DFT results

| Crystal | Space group | Theory | Remark | Surface formation energy [J/m2] |
|---|---|---|---|---|
| AlCsSb4(1 0 3) slab | No. 62 | r2SCAN+rVV10 | perhaps lowered by a distortion | 0.54 |